Computed values

The initial uptake of Hf(NO3)4 after the inhibitor acetic acid (100 Pa; a full layer wherever it stays) on clean W(110) vs. a-Si3N4 bearing 4.3 NH2/nm² and 4.3 NH/nm² (precursor gas at 10 Pa) was studied in transition-state theory on optB88-vdW//r²SCAN+rVV10 (no better than guessing on published processes) (remark: r2SCAN+rVV10 missed its lab check on sticking probabilities; first steps on ideal surfaces, not a film's selectivity; one patch of a glass that a learned potential made; the slab has a lower form; this approach missed its lab check on selectivity; uptake on Si3N4 is rough; uptake on W(110) is rough), where its log10 of the relative uptake rate on W(110) versus Si3N4 at 150 °C equals 12.8, its log10 of the relative uptake rate on W(110) versus Si3N4 at 250 °C equals 11.7 and its log10 of the relative uptake rate on W(110) versus Si3N4 at 350 °C equals 10.5.